DFT results

Q: What does hybrid DFT (HSE06) give for a Cr_Hf center in ordered Hf0.5Zr0.5O2 (Pc, #7) (polar orthorhombic phase, Hf and Zr in alternate (001) planes, charge -2, spin 2, about C1 symmetry, nucleus: Cr with 5 O at 2.05 to 2.28 Å, part of the defect and with the most spin) (remark: transition-metal guests' couplings missed their lab check; the orbital term is left out, and may be large)?
A: The smallest-magnitude principal HFCC A_ii(⁵³Cr) is 13.7 MHz, the ⁵³Cr A-tensor principal component of second-largest magnitude is 31.8 MHz, the largest-magnitude principal HFCC A_ii(⁵³Cr) is 32.5 MHz and the core-electron part of the ⁵³Cr isotropic HFCC is 52.8 MHz.